Simulation summary

Calculations on CaNi3O6 (P63/m) with r²SCAN+U yield a maximum on-site magnetic moment of 1.67 Bohr magnetons, a J_s of 0.00 T and a magnetic energy difference ΔE = E_other − E_FM (lowest-energy other order) of -4 meV per magnetic atom. With r2SCAN, we obtain for SmCo2RuB2 (Cmmm, No. 65) (remark: 4f moments left out) a maximum on-site magnetic moment of 0.79 Bohr magnetons, a J_s of 0.00 T, an absolute spin polarisation at the Fermi level of 0.00 % and a magnetic energy difference ΔE = E_other − E_FM (lowest-energy other order) of -23.7 meV per magnetic atom. With r²SCAN+U, we obtain for HfMo2O6 (P21/c, No. 14) a maximum on-site magnetic moment of 1.16 Bohr magnetons, a J_s of 0.43 T and a magnetic energy difference ΔE = E_other − E_FM (lowest-energy other order) of 22 meV per magnetic atom. Calculations on Ni7Pt (R-3m, No. 166) with r2SCAN (remark: the magnetic order is undecided) yield a maximum on-site magnetic moment of 0.95 Bohr magnetons, a J_s of 0.00 T, an absolute spin polarisation at the Fermi level of 0.00 % and a magnetic energy difference ΔE = E_other − E_FM (lowest-energy other order) of 0.0 meV per magnetic atom. Calculations on FeCoGa2 (P4/mmm, No. 123) with r2SCAN yield a maximum on-site magnetic moment of 2.29 Bohr magnetons, a J_s of 0.00 T and an absolute spin polarisation at the Fermi level of 0.00 %. Calculations on Ca3Ga3Ge3O14 (P321) with r2SCAN yield a maximum on-site magnetic moment of 0.13 Bohr magnetons, a J_s of 0.04 T, an absolute spin polarisation at the Fermi level of 100 % and a magnetic energy difference ΔE = E_other − E_FM (lowest-energy other order) of 15 meV per magnetic atom. With r2SCAN, we obtain for KCa2La2Fe2TiSbO12 (P-1, No. 2) (remark: the magnetic order is undecided) a maximum on-site magnetic moment of 3.86 Bohr magnetons, a J_s of 0.20 T and a magnetic energy difference ΔE = E_other − E_FM (lowest-energy other order) of -165 meV per magnetic atom. With r2SCAN, we obtain for Y2ScSi2 (Immm) a maximum on-site magnetic moment of 0.28 Bohr magnetons, a J_s of 0.00 T, an absolute spin polarisation at the Fermi level of 0.00 % and a magnetic energy difference ΔE = E_other − E_FM (lowest-energy other order) of -54 meV per magnetic atom. With r2SCAN, we obtain for ScFePd2 (I4/mmm, No. 139) (remark: the magnetic order is undecided) a maximum on-site magnetic moment of 3.26 Bohr magnetons, a J_s of 0.61 T and an absolute spin polarisation at the Fermi level of 34 %. Calculations on Ni6V2O9 (R-3) with HSE06 (remark: the magnetic order is undecided) yield a maximum on-site magnetic moment of 1.68 Bohr magnetons, a J_s of 0.29 T and a magnetic energy difference ΔE = E_other − E_FM (lowest-energy other order) of -38 meV per magnetic atom. Calculations on nickelous nitrate (P21/c, No. 14) with r²SCAN+U+rVV10 yield a maximum on-site magnetic moment of 1.71 Bohr magnetons, a J_s of 0.00 T and a magnetic energy difference ΔE = E_other − E_FM (lowest-energy other order) of -1 meV per magnetic atom. Calculations on Mn3In2Cl8 (P63mc, No. 186) with r²SCAN+rVV10 yield a maximum on-site magnetic moment of 4.42 Bohr magnetons, a J_s of 0.00 T and a magnetic energy difference ΔE = E_other − E_FM (lowest-energy other order) of -4 meV per magnetic atom. With r²SCAN0, we obtain for Ba7Ca16CuBr48 (Cm) (remark: the magnetic order is undecided) a maximum on-site magnetic moment of 0.68 Bohr magnetons and a J_s of 0.00 T. Calculations on NbFeSb (P-62m) with r2SCAN yield a maximum on-site magnetic moment of 2.56 Bohr magnetons, a J_s of 0.00 T, an absolute spin polarisation at the Fermi level of 0.00 % and a magnetic energy difference ΔE = E_other − E_FM (lowest-energy other order) of -11 meV per magnetic atom. With r2SCAN, we obtain for Co2Rh2Ga3Al (Pn-3m) a maximum on-site magnetic moment of 1.14 Bohr magnetons, a J_s of 0.00 T, an absolute spin polarisation at the Fermi level of 0.00 % and a magnetic energy difference ΔE = E_other − E_FM (lowest-energy other order) of -98 meV per magnetic atom. With r2SCAN, we obtain for Li6Al7O14 (R-3, No. 148) (remark: the magnetic order is undecided) a maximum on-site magnetic moment of 0.10 Bohr magnetons, a J_s of 0.05 T, an absolute spin polarisation at the Fermi level of 76 % and a magnetic energy difference ΔE = E_other − E_FM (lowest-energy other order) of 2.9 meV per magnetic atom.